Simulation summary

## CsLiZn2Br6 (I4/mcm, tetragonal)
r2SCAN+rVV10 results
E_f: -1.36 eV per atom

## BaCo2O4 (Ima2, orthorhombic)
PBE+U results
E_f: -1.74 eV per atom

## Na4BeP2 (R-3m)
DFT-r2SCAN results
E_f: -0.51 eV per atom

## Cs2CaH2Cl2 (I4/mmm)
DFT-HSE06 results
E_f: -1.39 eV per atom